First-principles data

Within r2SCAN+rVV10, the Ti-Os compound Ti3Os in Immm is found to have a V/N of 15.6 Å^3/atom.
Within DFT-LDA, CsRb2RhF6 in R-3 is found to have a V/N of 18.5 Å^3/atom.
Ge2SSe2Te in P3m1 was studied in rVV10, where its V/N equals 24.6 Å^3/atom.
the Zr-Au-In compound Zr2Au3In2 in R-3m was studied in GGA-PBEsol, where its V/N equals 21.0 Å^3/atom.
Within GGA-PBEsol, KAg3TiSe4 (potassium silver titanium selenide) in P-43m is found to have a V/N of 27.8 Å^3/atom.
MoNi5 in P4/mmm was studied in GGA-PBEsol, where its V/N equals 11.2 Å^3/atom.
Within r2SCAN+D3(BJ), Ru2LaSi2N in I4/mmm is found to have a V/N of 15.9 Å^3/atom.
HfMoTi2N4 in Pmmm was studied in PET-MAD-S 1.6 (machine-learned potential), where its V/N equals 10.2 Å^3/atom.